amorphous Ga-Zn oxide (Ga:Zn = 1:2), O atom (bonded to 2 Ga and 1 Zn; to 2 Ga and 2 Zn without the defect; 2.67 Å from the defect) at interstitial H (charge -1; as a hydroxyl; nearest metals Zn at 2.5 Å, Zn at 2.6 Å, Ga at 2.7 Å, Zn at 2.7 Å and Ga at 2.7 Å); LAK on r2SCAN geometries (remark: such values missed their lab check; a learned potential made the glass; metals trap two of the electrons, and in HSE06 such forms are almost never as stable as charge +1; includes a lasting rearrangement of the glass); ¹⁷O NMR quadrupolar coupling parameter C_Q: -4.36 MHz
Si-O bond breaking by H2O, with assistance from H3PO4, in the water-solvated SiF3-OSiF3 cluster model of SiO2, plus 3 explicit H2O, etchant conc. 1 M, proceeding associatively; ωB97M-V/SMD//B3LYP-D4 (remark: this method missed its lab check; in ωB97M-V/SMD it lies below a neighboring minimum, so is no barrier from that side); TS2 free energy vs. free reactants (2 H transfers, 25 °C): -2.0 kJ/mol
amorphous In-Ga-Zn oxide (In:Ga:Zn = 1:4:1), Ga atom (bonded to 4 O and 1 H; to 4 O without the defect; 1.84 Å from the defect) at an O vacancy holding two H (charge 0; as two H on metals; the missing O was bonded to 1 In, 1 Ga and 2 Zn; nearest metals Zn at 1.9 Å, Zn at 2.0 Å, In at 2.2 Å, Ga at 2.3 Å and Ga at 3.6 Å); DFT-r2SCAN (remark: not checked against measurements; a learned potential made the glass; includes a lasting rearrangement of the glass; with the core hole its sign may differ); initial-state gallium 1s core-electron binding energy minus its mean value in the film without defects: 0.15 eV; ΔEB(Ga 1s, initial state) with respect to the same site in the defect-free cell: 0.07 eV
bare Ge(100), with buckled dimers (p(2×2)), one impact of a neutral 15 eV Ar atom, incident along the normal, aimed at a point 0.1 Å from the highest Ge atom, on a line that passes 0.10 Å from Ge at the top and 1.87 Å from Ge 1.6 Å below the top, slab at 0 K; DFT-r2SCAN (remark: not checked against measurements; the slab is thin for this impact; not converged with the k-mesh; one trajectory, not a mean); energy of the relaxed post-impact slab and all outgoing species at rest, relative to the initial slab plus the isolated projectile: 5.32 eV
Al3Os2 [I4/mmm], free-standing wire, 1.34 nm across and running along [100],, wire stoichiometry Al19Os13, 32 atoms in the 1D unit cell, temperature 300 K, axial current flow; DFT-r2SCAN (remark: not checked against measurements; magnetic here, unlike the bulk, perhaps spuriously; functionals differ widely on its moments; its moments gain little, and may vanish with more k-points); conductance in the ballistic limit (Fermi energy shifted by -0.2 eV): 11.2 G₀; conductance in the ballistic limit (Fermi energy shifted by -0.1 eV): 11.5 G₀; conductance in the ballistic limit (Fermi energy shifted by +0.1 eV): 10.8 G₀; conductance in the ballistic limit (Fermi energy shifted by +0.2 eV): 11.3 G₀
Nb dissolved interstitially in amorphous silicon nitride SiN:H with 20% H, total charge +4, EF halfway between the band edges, sample mean over cells with the metal at each cell's lowest-energy site; HSE06 on r2SCAN geometries (remark: not checked against measurements; the glass is a bond-switching model; the guest binds to a flaw of the glass in some cells); formation energy with μ_Nb set to the energy of an isolated Nb atom: -0.41 eV
TiRu [Pm-3m], O bound to the Ti vacancy, O coordination: 1 Ru + 4 Ti, one Ru relocated (Ru site → Ti site); RPBE on rescaled r2SCAN geometries (remark: not checked against measurements); interstitial O–vacancy binding energy without zero-point correction (positive = attractive): 1.18 eV; Eb(O–vacancy) for interstitial O (positive = bound, incl. r²SCAN ZPE): 1.17 eV
S/Cu(111) at a coverage of 13.7 atoms/nm², recoil ejection of S from the surface, one trajectory with 7.492 eV imparted along the outward normal to the topmost atom, S, held to the surface by 4 S-Cu bonds, 0.66 nm² surface cell at 0 K; r2SCAN molecular dynamics; local moment μ_S (within atomic spheres, t = 8.14 fs): 0.00 μB; local moment μ_S (within atomic spheres, t = 17.31 fs): 0.00 μB; local moment μ_S (within atomic spheres, t = 26.71 fs): 0.00 μB; local moment μ_S (within atomic spheres, t = 42.14 fs): 0.78 μB; local moment μ_S (within atomic spheres, t = 63.4 fs): 0.93 μB; local moment μ_S (within atomic spheres, t = 88.88 fs): 1.01 μB
GaAs (gallium monoarsenide), defect pair of a Ga-on-As antisite and O substituting for As, charge 0, spin 1/2, about C1 symmetry, nucleus: Ga with 3 As at 2.46 to 2.50 Å and 1 Ga at 2.49 Å, 2.49 Å from the atom with the most spin; DFT-HSE06; integrated spin magnetization in the atom's Voronoi volume: 0.087 electrons; s-projected spin magnetization within the atom's PAW sphere: 0.020 electrons; site-projected net spin of p character (PAW sphere): 0.055 electrons; d-orbital spin population in the atom's PAW sphere: 0.007 electrons
pristine AlN(10-10), ordered monolayer of the alcohol C4H10O (R-OH → RO* + H*, R = butyl, H* on a surface anion), molecular coverage 4.32 nm⁻², 2 per periodic cell; r2SCAN+rVV10 on rev-vdW-DF2 geometries (remark: not checked against measurements); reaction energy per molecule relative to the uncoated surface and gas-phase molecules (negative = favorable): -3.57 eV
reaction Ti(CH3CH(CH3)O)2* → Ti(CH3CH(CH3)O)* + CH3CH(CH3)O* on Si/Ti-terminated C54-TiSi2(131) (axes a < b < c); RPBE//rev-vdW-DF2; Ea from the adsorbed reactant: 1.20 eV
bilayer of MoSiGeN4 (N-Si-N-Mo-N-Ge-N from the bottom) on MoSiGeN4 (N-Ge-N-Mo-N-Si-N from the bottom) sliding from AbBcBbA BcCaCcB to AbBcBbA CaAbAaC stacking, stacking order: bottom → top, anions: uppercase; r2SCAN+rVV10 (remark: not checked against measurements); FK-model line energy of a shear stacking boundary: 1.642 eV/nm; energy per unit length of a tensile strain soliton (FK model): 2.777 eV/nm; FK-model width of a tensile domain boundary: 11.12 nm
Pt [Fm-3m], free-standing 0.68 nm thick (111) film, 3 atomic layers, with 7.5 N atoms/nm² adsorbed in an ordered layer on the top face; DFT-PBEsol (remark: the adsorbed layer is unstable against desorbing as molecules); relaxed interlayer distance between layers 1 and 2 from the top: 2.330 Å; relaxed interlayer distance between layers 2 and 3 from the top: 2.297 Å
Ru (elemental ruthenium) [P6_3/mmc], substitutional Al-P pair (both on Ru sites), 96-site cell, d_pair = 3.81 Å, site-to-site distance 3.79 Å, 4 host neighbors in common; DFT-r2SCAN (remark: this method missed its lab check on indium's pairs in Cu and Ag; the interaction reaches far, so further shells and periodic images may matter); binding energy (positive for attraction): -0.001 eV
a-InGaZnO (In:Ga:Zn = 1:1:2), O atom (bonded to 1 In, 1 Ga and 2 Zn; 2.75 Å from the defect) at an O vacancy holding two H (charge 0; as two H on metals; the missing O was bonded to 2 In and 2 Zn; nearest metals Zn at 1.8 Å, In at 2.2 Å, In at 2.4 Å, Zn at 2.6 Å and Ga at 3.3 Å); HSE06 on r2SCAN geometries (remark: such values missed their lab check; a learned potential made the glass); ¹⁷O NMR quadrupolar coupling parameter C_Q: 2.02 MHz
Mo3Al [Pm-3n], Os on Mo's site, rich limits set by the pure elements or spontaneous vacancies, ignoring other compounds; RPBE on r2SCAN geometries (remark: not checked against measurements); dissolution energy of Os from bulk Os (Mo-rich): 0.25 eV; dissolution energy of Os from bulk Os (Al-rich): -0.06 eV
amorphous In-Ga-Zn oxide (In:Ga:Zn = 3:1:1), O atom (bonded to 4 In; 3.28 Å from the defect) at interstitial H (charge -1; as a hydroxyl; nearest metals Zn at 2.4 Å, Zn at 2.7 Å, In at 2.7 Å, In at 2.9 Å and In at 2.9 Å); DFT-r2SCAN (remark: such values missed their lab check; a learned potential made the glass; metals trap two of the electrons, and in HSE06 such forms are almost never as stable as charge +1; includes a lasting rearrangement of the glass); ¹⁷O NMR quadrupolar coupling parameter C_Q: -2.45 MHz; quadrupole asymmetry parameter η: 0.31
GeTe [R3m], polar rhombohedral structure, in compression along [10-10], other stresses relaxed; DFT-r2SCAN; strain energy at 0.8% compressive strain: 0.4 meV per atom; strain energy at 2% compressive strain: 2.3 meV per atom; strain energy at 4% compressive strain: 9.5 meV per atom; strain energy at 6% compressive strain: 21.5 meV per atom; strain energy at 8% compressive strain: 37.4 meV per atom
GaP (gallium monophosphide), defect pair of a Ga-site vacancy and H in an interstitial position, charge -1, spin 1/2, about Cs symmetry, nucleus: P with 4 Ga at 2.36 to 2.38 Å, 3.8 Å from the atom with the most spin; DD-PBE0 on HSE06 geometries; integrated spin magnetization in the atom's Voronoi volume: 0.039 electrons
HfO2 on SiO2/Si(001), O vacancy (charge 0; 2.7 Å into the amorphous HfO2 from the SiO2/HfO2 interface nearest the channel's upper face; nearest its centre are Hf at 2.0 Å, Hf at 2.1 Å and Hf at 2.2 Å) in a stack; PBEsol on HSE06 geometries (remark: atoms' shifts narrowly missed their lab check; one small model of the interface); defect-induced initial-state Hf 4f core-level shift for one atom 2.0 Å from the defect center: -0.08 eV; defect-induced initial-state Hf 4f core-level shift for one atom 2.1 Å from the defect center: -0.04 eV; defect-induced initial-state Hf 4f core-level shift for one atom 2.2 Å from the defect center: -0.16 eV; initial-state O 1s BE shift due to the defect for the atom with the lower of 2 distinct values 2.5 Å from its center: 0.11 eV; defect-induced O 1s core-level binding energy shift (initial-state approximation, single atom at 2.5 Å from the defect centre, higher-valued of 2 groups there): 0.24 eV; initial-state O 1s BE shift due to the defect for the atom with the lower of 2 distinct values 2.7 Å from its center: 0.04 eV
CCHCCCHCHCC* → CHCCCHCHCC* + C* on Rh(100); harmonic transition-state theory on r2SCAN+rVV10//rev-vdW-DF2 (remark: the same calculation in rev-vdW-DF2 missed its lab check on barriers; close to its periodic image, so may depend on the cell's size); log10 of the forward rate coefficient in s⁻¹ at 200 °C: 3.6; log10 of the forward rate coefficient in s⁻¹ at 300 °C: 5.2; log10 of the forward rate coefficient in s⁻¹ at 400 °C: 6.3; 300 °C reverse rate constant per site at unit coverages, log10(k/s⁻¹): -2.1
a-InGaZnO (In:Ga:Zn = 2:3:1), O atom (bonded to 1 In, 1 Ga and 2 Zn; 3.04 Å from the defect) at an O vacancy holding one H (charge -1; as H on metal; the missing O was bonded to 1 In, 1 Ga and 1 Zn; nearest metals In at 1.8 Å, Zn at 2.1 Å, Ga at 2.3 Å, In at 3.2 Å and In at 3.3 Å); DFT-r2SCAN (remark: not checked against measurements; a learned potential made the glass; it may ionize in a larger cell; metals trap two of the electrons, and in HSE06 such forms are almost never as stable as charge +1; includes a lasting rearrangement of the glass; without the cell's charged background, about 0.2 eV higher per unit of positive charge; with the core hole its sign may differ); initial-state oxygen 1s core-electron binding energy minus its mean value in the film without defects: -0.32 eV; ΔEB(O 1s, initial state) with respect to the same site in the defect-free cell: -0.21 eV
4H-SiC [P63mc], S on C's site next to a vacancy of C, 4H polytype, charge +1, spin 1/2, on the hexagonal site of C and the quasi-cubic site of C, about Cs symmetry, nucleus: Si with 4 C at 1.87 to 1.90 Å, 3.07 Å from the atom with the most spin, mean of 2 alike; DD-PBE0 on HSE06 geometries (remark: rough, as it's sensitive to the k-mesh; the isotropic part lacks core polarization); isotropic part of the ²⁹Si hyperfine tensor: -5.88 MHz; A_dip(²⁹Si) (A∥ = A_iso + 2A_dip): -2.51 MHz
CuAl2 (copper dialuminide) [I4/mcm], titanium atoms randomly occupying aluminum lattice sites, 6.2 defects per 100 lattice sites, i.e. 9% of the Al sublattice; DFT-PBEsol; typical Ti–Ti nearest-neighbor distance: 3.93 Å; typical separation of Ti from its nearest Cu neighbour: 2.63 Å; typical separation of Ti from its nearest Al neighbour: 2.69 Å; typical Cu–Cu nearest-neighbor distance: 2.39 Å; typical separation of Cu from its nearest Al neighbour: 2.50 Å; typical Al–Al nearest-neighbor distance: 2.70 Å
CoAl (cobalt monoaluminide) [Pm-3m], Ar in an interstitial position, lowest-energy site, Ar coordinated by 2 Co and 4 Al; DFT-r2SCAN (remark: run without spin, though r2SCAN would give the crystal moments); partial charge on argon from Bader analysis: -0.68 e; volume of the Ar atom's Bader basin: 12.8 Å3
amorphous Si-O-C network in which 9% of the atoms are C and none are H (model stoichiometry Si42C10O64), reaction Si-O + CH3OH → Si-OCH3 + H-O of one molecule with one Si-O bond, arithmetic mean across 3 typical bonds; rev-vdW-DF2 on r2SCAN+rVV10 geometries (remark: barely checked against measurements; the glass is a bond-switching model; probably about 0.2 eV too low, to judge by coupled cluster on molecules; at some sites it includes the molecule's move from another atom, where it may react more easily); reaction barrier measured from the molecule's most stable state beside the bond: 2.28 eV
rhombohedral lanthanum aluminium oxide [R-3c], defect pair of N substituting for O and N substituting for O, ground-state structure at each charge state q; DD-r2SCAN (remark: not checked against measurements); trap level Et − Ev (+3/+2): 2.00 eV
amorphous InZnO_x (In/Zn = 1/3), O atom (of a hydroxyl; neighbours Zn at 1.94 Å (which has 4 O), In at 2.07 Å (6 O); H at 1.001 Å; 1.0 Å from the defect) at interstitial H (charge +1; as a hydroxyl; nearest metals Zn at 2.4 Å, Zn at 2.5 Å, In at 2.6 Å, In at 2.9 Å and Zn at 2.9 Å); LAK with a full core hole on r2SCAN geometries (remark: such values missed their lab check; a learned potential made the glass; includes a lasting rearrangement of the glass); chemical shift of the O K absorption edge onset vs. the same atom with the defect absent: 1.98 eV; E_centroid(with defect) − E_centroid(without defect) for the same atom's O K-edge absorption: 1.05 eV
ferroelectric orthorhombic hafnium(IV) oxide, defect pair of La substituting for Hf and H in an interstitial position, charge 0, C1 symmetry, atom: the defect's H, with 1 O, 2 Hf and 1 La as neighbours; DFT-r2SCAN; Einstein wavenumber ν̃_E in the stiffest direction with the remaining atoms held fixed: 3483 cm^-1; Einstein-oscillator wavenumber ν̃_E for one atom vibrating along its second-stiffest axis in an otherwise rigid lattice: 927 cm^-1; Einstein-oscillator wavenumber ν̃_E for one atom vibrating along its axis of smallest force constant in an otherwise rigid lattice: 660 cm^-1
O vacancy with 2 N in place of 2 O beside it near the interface of Al2O3 on Al0.25Ga0.75N(0001), amorphous Al2O3 on Al0.25Ga0.75N(0001) (Ga face), interface no. 1, 0.8 Å from the interface into the Al2O3; DFT-HSE06 (remark: one site in one model; this method missed its lab check); a_iso (14N, atom with the most spin, q = +1): 32.9 MHz
SiH2I2* → SiHI2* + H* on a RuSi(110) slab (CsCl type, Ru/Si-terminated) with a preadsorbed Cl coverage of 7.2 nm⁻², slab cell with a surface area of 0.97 nm²; RPBE//rev-vdW-DF2 (remark: the surface itself rearranges; the layer rearranges into a higher form than its reference, and a lower one may exist; any barrier to entering the layer is left out); Ea,app (from the gas-phase reactant): 2.10 eV
α-cristobalite SiO2(101) with a single-silanol density of 4.9 nm⁻², reaction O-SiI3* + H2O → O-SiI2(OH)* + HI (co-reactant's ligand exchange; following O-H* + SiI4 → O-SiI3* + HI; the grafted Si is bonded to one O of the surface), A_cell = 1.63 nm²; transition-state theory on r2SCAN+rVV10 (remark: this method missed its lab check on barriers); log10 surface reaction rate constant (s⁻¹, from the adsorbed state, 300 °C): 5.0; log10 surface reaction rate constant (s⁻¹, from the adsorbed state, 400 °C): 5.9